Task: estimate the PBEsol+SOC result for chalcopyrite ZnSnN2.
Answer: lowest optical-branch frequency at the BZ center (negative for an imaginary mode) 136.6 cm^-1

Task: estimate the TASK result for Al2SiSe [I-42d].
Answer: theoretical direct band gap 2.168 eV